crystal, space group, theory, result
monoclinic CH₃NH₃AsO₂·H₂O, #4, r2SCAN+rVV10, field gradient Vzz (N) 2.95 ×10²¹ V/m²; field gradient's asymmetry (N) 0.52; quadrupole coupling size (N) 1.46 MHz; highest NQR line (N) 1.29 MHz
trigonal Sm₂SiCl₂, #164, r2SCAN+rVV10, formation energy -1.9 eV/atom
tetragonal HgPu₂O₂, #139, r²SCAN, colour CIELAB (L*) 71; colour CIELAB (a*) 1; colour CIELAB (b*) 23; colour CIELAB (C*) 23
monoclinic CuTcBr₆, #12, r2SCAN+U+rVV10, energy above hull 35 meV/atom; density 4.95 g/cm³